{"compound": "SrCa3Au2Zn6", "space_group": "Pm", "method": "r2SCAN meta-GGA", "remark": "doubtful: the cells may differ in a second way, such as a distortion that only some of them made, so their differences needn't come from the stated change", "energy relative to the composition-weighted average of Ca2AuZn3 and Sr2AuZn3 in their Cm forms [meV per atom]": 8.444}